{"compound": "hexagonal AlN", "space_group": "P63mc", "system": "B4 structure, compression ∥ [0001], uniaxial stress state", "method": "DFT (r2SCAN)", "strain energy at 0.8% compressive strain [meV per atom]": 0.7, "strain energy at 2% compressive strain [meV per atom]": 4.4, "strain energy at 4% compressive strain [meV per atom]": 16.9, "strain energy at 6% compressive strain [meV per atom]": 36.1, "strain energy at 8% compressive strain [meV per atom]": 59.5, "strain energy at 8.6% compressive strain [meV per atom]": 67.4}
{"compound": "Ti(CH3C(CH2)CH3)F3 adsorbed on Al-terminated γ-TiAl(110)", "method": "r²SCAN+rVV10//rev-vdW-DF2", "remark": "the same calculation in rev-vdW-DF2 missed its lab check; the slab's lower magnetic state isn't used", "reaction energy to form it from solid titanium and gaseous CH4, HF and H2 [eV]": -3.65}
{"compound": "gas-phase ion-pair formation e⁻ + PH2(OtBu) → PH2⁻ + OtBu⁺ (rearranged) + e⁻", "method": "ωB97M-V//ωB97X-D3(BJ)", "remark": "not checked against measurements", "0 K thermochemical limit for the reaction [eV]": 7.98}
{"compound": "bare Ir(111)", "system": "surface Ir atom (bonded to 9 Ir, and to Ta of the adsorbate; 0.1 Å above the adsorbate-free surface's top heavy atom) beside intact adsorbed Ta(NMe2)5, coverage 0.98 per nm²", "method": "r²SCAN+rVV10", "remark": "partly dissociated, with a bond stretched by over 18%", "shortest Ir-Ir bond distance [angstrom]": 2.68, "longest Ir–Ir bond length [angstrom]": 2.82, "substrate–adsorbate bond distance d(Ir–Ta) [angstrom]": 2.71}
{"compound": "L21 Ni2ZnGe", "system": "after r2SCAN structural relaxation", "method": "HSE06 + Boltzmann transport with a constant mean free path", "remark": "not checked against measurements", "three-axis average of the transverse orbital MR at a field-mean free path product of 100 T nm [%]": 0.47, "three-axis average of the transverse orbital MR at a field-mean free path product of 1000 T nm [%]": 14, "ordinary (orbital) longitudinal magnetoresistance averaged over three axes at a field–mean-free-path product of 100 T nm [%]": 0.13, "ordinary (orbital) longitudinal magnetoresistance averaged over three axes at a field–mean-free-path product of 1000 T nm [%]": 5.7}
{"compound": "the reaction Mo((CH3)3CN)2(N(CH3)2)2(g) + 2/3 Si3H8(g) → MoSi2(s) + 2 CH3C(CH2)CH3(g) + 2 CH3NCH2(g) + 14/3 H2(g) + N2(g)", "method": "RPBE//rev-vdW-DF2", "remark": "this method missed its lab check, putting depositions too far uphill", "ZPE-uncorrected reaction energy (electronic energies only) [eV]": 1.08, "Δ_rG at 200 °C, p_i = 1 bar for every gas [eV]": -4.84, "Δ_rG at 300 °C, p_i = 1 bar for every gas [eV]": -5.89, "Δ_rG at 400 °C, p_i = 1 bar for every gas [eV]": -6.95}
{"compound": "amorphous InGaZnO4 of low density (4.75 g/cm³)", "system": "O atom (neighbours Zn at 1.90 Å (which has 3 O), In at 2.09 Å (6 O), Zn at 2.10 Å (4 O), In at 2.47 Å (5 O); 3.44 Å from the defect) at an O vacancy (charge +1; the missing O was bonded to 1 In and 3 Zn; nearest metals In at 2.1 Å, Zn at 2.1 Å, Zn at 2.4 Å, Zn at 3.0 Å and Zn at 3.1 Å)", "method": "HSE06 on r²SCAN geometries", "remark": "a learned potential made the glass; it may ionize in a larger cell; this form is never the stable one in HSE06", "s-projected atomic spin population (PAW sphere) [electrons]": 0.007, "p spin population ρ_p inside the atom's PAW sphere [electrons]": 0.040}
{"compound": "bare Cu(111)", "system": "reaction Hf(NMe2)4 → C8H23HfN4* + H* (by C-H scission; Hf(NMe2)4 = tetrakis(dimethylamido)hafnium) at a full inhibitor layer of ethanol (bound by EtOH → C2H5O* + ½ H2; 4.7 per nm²), less one molecule per cell,, 1.48 nm² cell, gas at 10 Pa", "method": "transition-state theory on optB88-vdW//r²SCAN+rVV10", "remark": "not checked against measurements; assumes that the H is carried off; from a constrained structure, not a true saddle; the inhibitors move aside, over an unknown barrier; with estimated vibrations", "log10 of net reaction events per site per second at 150 °C, disregarding competing reactions": -9.5, "log10 of net reaction events per site per second at 250 °C, disregarding competing reactions": -8.8, "log10 of net reaction events per site per second at 350 °C, disregarding competing reactions": -8.2}
{"compound": "In-Ga-Zn oxide (amorphous, 5:1:6 metal atomic ratio)", "system": "O atom (neighbours Zn at 1.91 Å (which has 4 O), Zn at 1.91 Å (4 O), In at 2.04 Å (5 O)), defect-free, melt-quenched sample 3", "method": "LAK ΔSCF on r²SCAN geometries", "remark": "not checked against measurements; a learned potential made the glass", "O 1s core-level shift (CLS) from the mean O binding energy in the pristine film [eV]": -0.02}
{"compound": "hydrogen-terminated Si(001) 2×1 surface", "system": "band of the Si-H stretch of SiH2 bonded to two Si (4 modes per cell) at the reacting site before the step H* + H* → H2(g) (with one atom from each of two neighbouring top atoms that aren't dimerised (SiH-H and SiH-H); each site atom also has an outer H), simulation cell of 2.4 nm²", "method": "DFT (PBEsol)", "remark": "not checked against measurements; rough, from few k-points", "infrared band strength per cell, summed over the two in-plane axes [km/mol]": 390}
{"compound": "In-Ga-Zn oxide (amorphous, 1:1:4 metal atomic ratio)", "system": "O atom (neighbours Zn at 2.00 Å (which has 4 O), Zn at 2.00 Å (4 O), Zn at 2.06 Å (4 O), In at 2.25 Å (5 O); 2.62 Å from the defect) at interstitial H (charge 0; as H on metal; nearest metals Zn at 1.8 Å, Zn at 1.9 Å, Zn at 2.9 Å, Zn at 2.9 Å and Ga at 3.2 Å)", "method": "DFT (r2SCAN)", "remark": "a learned potential made the glass; this form is never the stable one in HSE06", "Fermi contact coupling A_iso of ¹⁷O [MHz]": -24.4, "¹⁷O hyperfine tensor eigenvalue closest to zero [MHz]": -14.7, "intermediate-magnitude principal component of the oxygen-17 hyperfine interaction [MHz]": -14.9, "¹⁷O hyperfine coupling A_zz (largest-magnitude principal value) [MHz]": -43.5}
{"compound": "Mo on Zr's site in free-standing monolayer 1T-ZrS2", "method": "dielectric-dependent range-separated hybrid r²SCAN", "highest stable charge state [e]": 2, "lowest accessible stable charge state q [e]": -1}
{"compound": "CH3 + O channel of gas-phase OCH3 dissociation", "system": "parent molecule: methoxy radical", "method": "CCSD(T)//ωB97X-D3(BJ)", "remark": "not checked against measurements", "bond dissociation energy at 0 K [eV]": 3.77}
{"compound": "reaction 2 Rh(acac)3(g) + 15/2 Al(CH3)2Cl(g) → Rh2Al5(s) + 5/2 AlCl3(g) + 6 CH3CHCH2(g) + 6 C2H4(g) + 3/2 C2H2(g) + 12 CO(g) + 12 H2(g)", "system": "acac: acetylacetonate", "method": "ωB97M-V with measured sublimation enthalpies and rev-vdW-DF2's formation energy of the solid", "remark": "this method missed its lab check", "reaction enthalpy ΔH at T = 298 K [eV]": 17.08}
{"compound": "4H-polytype SiC, (000-1) surface with bilayer steps, remaining dangling bonds terminated by H", "system": "reaction AlCl3(g) → AlCl2* + Cl* (dissociative adsorption) at two neighbouring atoms of a step's edge (bare Si and bare Si), surface supercell of 2.62 nm²", "method": "ωB97M-V//r²SCAN+rVV10", "remark": "not checked against measurements; a structure isn't fully relaxed; its electronic state is in doubt", "adsorption energy of the reactant before it reacts (negative values mean binding) [eV]": -3.77}
{"compound": "wurtzite AlN with Mg on 8.33% of the cation sites and Ge on 8.33% of the cation sites", "system": "stress-free, one quasi-random Al40Mg4Ge4N48 cell", "method": "DFT (PBEsol)", "remark": "the same calculation in r2SCAN+rVV10 missed its lab check", "kt² [%]": 7.3}
{"compound": "monoclinic HfO2", "space_group": "P21/c", "system": "Ti on Hf's site next to interstitial F, in its lowest form at each charge", "method": "DD-r²SCAN", "remark": "not checked against measurements", "relaxation volume of the defect with charge -2, electron chemical potential at the VBM [Å³]": 3.1, "relaxation volume in charge state -2 with the Fermi level at the conduction band minimum [Å³]": 0.6}
{"compound": "alpha-Al2O3", "space_group": "R-3c", "system": "Er on the Al site (Er_Al)", "method": "r²SCAN with HSE06 band edges + a polaron self-interaction correction", "remark": "such peaks were too low in GaN", "emission maximum assuming radiative electron capture by a center of charge +1 [eV]": 5.37}
{"compound": "gaseous VCp2⁺", "system": "triplet, cation of: bis(cyclopentadienyl)vanadium", "method": "ωB97M-V//ωB97X-D3(BJ)", "remark": "the singlet is spin-contaminated, so the true gap is probably about twice this", "ΔE(triplet → singlet) excluding zero-point energy [eV]": 0.43}
{"compound": "aqueous conversion of [Cu(NO3)(OH)(H2O)3] (square pyramidal, doublet, ligand bound by 1 O) to [Cu(NO3)(OH)(H2O)4] (octahedral, doublet, ligand bound by 1 O)", "system": "balanced by liquid water; ligand, in any protonation state: nitrate", "method": "PBE0-D3(BJ)/SMD//B3LYP-D4 with no outer waters", "remark": "not checked against measurements", "standard free energy change ΔG° at 25 °C [kJ mol⁻¹]": 11.3}
{"compound": "wurtzite Ga0.75Sc0.25N with O on 6.25% of the anion sites and compensating vacancies on 2.08% of the cation sites", "system": "stress-free, one quasi-random Ga35Sc12N45O3 cell", "method": "DFT (PBEsol)", "remark": "not checked against measurements", "open-circuit longitudinal sound velocity along the c axis [km/s]": 6.98}
{"compound": "gas-phase dissociation Et2O → CH3CHOCH2CH3 + H", "system": "parent molecule: diethyl ether", "method": "B2GP-PLYP-D3(BJ)//ωB97X-D3(BJ)", "remark": "not checked against measurements", "bond dissociation energy at 0 K [eV]": 3.92}
{"compound": "a-In-Ga-O (cation ratio In:Ga = 3:1)", "system": "O atom (bonded to 1 In and 2 Ga at 1.86 to 2.25 Å), defect-free, melt-quenched sample 1", "method": "LAK on r²SCAN geometries", "remark": "such values missed their lab check; a learned potential made the glass", "C_Q(¹⁷O) [MHz]": -3.69}
{"compound": "cubic diamond (C)", "system": "substitutional B (B_C), charge state -1", "method": "DFT (r2SCAN)", "d(B–C) for the 4 closest C atoms [angstrom]": 1.58, "radial force constant k_r between B and each of its 4 nearest C neighbours [eV/Å²]": 15.9}